Simulation summary

* dipolar dissociation (DD) channel e⁻ + GeH₂(CO) → H⁻ + [GeH(CO)]⁺ + e⁻ (gas phase): PBE0-D3(BJ)//ωB97X-D3(BJ) (remark: not checked against measurements) thermochemical threshold energy at 0 K 9.91 eV
* InGaZnO₄ quenched into the amorphous state at 3 K ps⁻¹, hydroxyl's H at an O vacancy holding two H (charge +2): r²SCAN (remark: such values missed their lab check, which had only other elements; a learned potential made the glass; some sites include a lasting rearrangement of the glass) size of the quadrupole coupling C_Q of ²H (mean over 7 sites) 0.251 MHz, size of the quadrupole coupling C_Q of ²H (lowest of 7 sites) 0.196 MHz, size of the quadrupole coupling C_Q of ²H (highest of 7 sites) 0.295 MHz, scatter (1σ) of the size of the quadrupole coupling C_Q of ²H (over 7 sites) 0.033 MHz
* a 3-atom Co cluster on α-cristobalite SiO2(101) with 4.9 Si-CH3 per nm², unreacted with the surface: GGA-PBEsol (remark: the same calculation in r2SCAN+rVV10 missed its lab check; an atom lies within the surface; rests on an intact structure that is metastable against reacting with the surface; the flat form isn't level) energy of the heaped or upright form less the flat-lying form 0.50 eV
* ferroelectric LiNbO3 (R3c), interstitial N: r²SCAN (remark: the spin is unsure; a lower state may be missing; this charge state isn't settled) local moment on the N atom (charge +2, in its PAW sphere) 0.52 μB, local moment on the N atom (charge 0, in its PAW sphere) 0.42 μB
* gaseous RhH(PF3)3⁺, doublet, cation of: hydridotris(trifluorophosphine)rhodium: ωB97X-D3(BJ) Rh-H distance 1.584 Å, shortest Rh-P distance (center to ligand) 2.279 Å, longest Rh-P distance (center to ligand) 2.345 Å, smallest H-Rh-P angle 80 degrees, largest H-Rh-P angle 179 degrees, smallest P-Rh-P angle 99 degrees
* bare p(2x2) Si(100) slab with buckled Si–Si dimers, band of the antisymmetric N-C stretch of CH3 bonded to N (mixed with the skeletal bend at Si bonded to N and three Si; rock of CH3 bonded to N; one mode per cell) at the reacting site after the step SiMe3(NMe2) → SiMe3* + NMe2*, 1.2 nm² supercell: GGA-PBEsol (remark: not checked against measurements; the product may have lower forms) infrared intensity (per cell, field normal to the surface) 2.3 km/mol
* N2H4 adsorbed on β-Si3N4(0001) with 6.0 OH and 6.0 NH per nm², coverage 0.67 per nm², intact: r2SCAN+rVV10 (remark: the surface is metastable, as it has a lower form) deformation energy of the surface 0.36 eV, deformation energy of the adsorbate 0.02 eV, interaction energy of the deformed adsorbate and surface -1.28 eV, nonlocal dispersion term of the adsorption energy -0.16 eV, zero-point energy change on adsorption 0.10 eV, highest harmonic wavenumber of the adsorbate 3520 cm-1
* Cu₂O(100) slab with 5.6 bridge-bonded OH per nm² (native Cu oxide model), HfCl4 adsorbed on a full inhibitor layer of (dimethylamino)trimethylsilane (bound by SiMe3(NMe2) + H* → SiC3H9* + C2H7N; 2.8 per nm²), less one molecule per cell,, 1.43 nm² supercell, gas pressure 10 Pa: transition-state theory on rev-vdW-DF2//r2SCAN+rVV10 (remark: not checked against measurements; with estimated vibrations) log10 of the equilibrium fractional coverage by the intact molecule, ignoring reactions (250 °C) -1.1
* vapor-phase elimination of atomic F from MoF₂Cl₃ to give MoFCl₃: B2GP-PLYP-D3(BJ)//ωB97X-D3(BJ) (remark: not checked against measurements) bond dissociation energy at 0 K 3.56 eV
* NiAl (nickel monoaluminide) (Pm3̄m), free-standing [111] NW (diameter 1.49 nm), 74 atoms per unit cell, composition Al₃₇Ni₃₇: PBEsol on rescaled r2SCAN geometries (remark: not checked against measurements) excess energy over the bulk crystal (0 K) 0.400 eV/atom, excess energy per nominal surface area (0 K) 2.04 J/m²
* freestanding anatase-phase (I41/amd) TiO₂ nanosheet with (001) faces and 10 cation layers, bare surfaces: r2SCAN+rVV10 (remark: not checked against measurements; the k-mesh can miss a band edge) electron affinity (from the bulk band edge, mean of both faces) 4.67 eV
* HfO2 (Pca21), Si on Hf's site, charge +1, spin 1/2, about C1 symmetry, nucleus: O with 3 Hf at 2.00 to 2.22 Å, 2.84 Å from the atom with the most spin: HSE (remark: the electron may be partly the host's own) net p spin on the atom (in its PAW sphere) 0.023 electrons
* decomposition of SiCl₃OCH(CH₃)₂* into SiCl₂OCH(CH₃)₂* and Cl* over Si/Ti-terminated TiSi₂(131) in the C54 phase (lattice constants ordered a < b < c): harmonic transition-state theory on RPBE//rev-vdW-DF2 log10 of the backward rate constant in s⁻¹ (300 °C, per site at unit coverages) -9.7, log10 of the reaction probability per collision from the gas (300 °C) -10.3
* clean α-Al₂O₃(0001) surface, Cl atom (bonded to B, and to Al of the surface; one of 2 alike) of intact adsorbed BCl3, surface coverage 0.73 nm⁻²: r2SCAN ΔSCF on r2SCAN+rVV10 geometries (remark: its lab check passed, but had no case like this; at best metastable, as a reacted form is lower; a bond of the surface opens) core-level Cl 2p3/2 binding energy (from the vacuum level of the adsorbate-free surface, calibrated to one measured line) 205.60 eV
* bare NiSi(010), in the setting Pnma, whose b is the shortest axis, N atom (in C6H18N3Si; bonded to 2 C and Si, and to Si of the surface) of reacted SiH(NMe2)3 (split into C6H18N3Si (on Si) and H (on Ni)), coverage 0.89 per nm²: PBEsol ΔSCF on r2SCAN+rVV10 geometries (remark: not checked against measurements; the thin slab distorts; the surface is metastable, as it has a lower form; other products may be lower) core-level N 1s binding-energy shift (relative to N bonded to 2 C and Si in gaseous SiH(NMe2)3, after adding the adsorbate-free surface's work function) 1.06 eV
* the reactant complex of the gas-phase reaction C6H5NH2 + Si(OCH3)(OSiH3)3 → CH3OH + Si(OSiH3)3(NHC6H5), singlet; second reactant: a molecular model of a methoxy group; surface modeled: silica: PBE0-D3(BJ)//ωB97X-D3(BJ) (remark: not checked against measurements) enthalpy at 298 K relative to the separated reactants -30.2 kJ/mol